Computed values

compound & system & method & remark & energy relative to the polar Pca21 film [meV per formula unit] \\
\hline
polar orthorhombic HfO$_{2}$ (space group 29) with cation-site Lu at 6.25% and compensating O vacancies on 1.56% of the O sublattice & Hf$_{30}$Lu$_{2}$O$_{63}$ SQS supercell, one configuration, matched to the polar phase's (111) plane at 0% biaxial strain, own lowest-energy orientation & LDA & not checked against measurements & 0.0 \\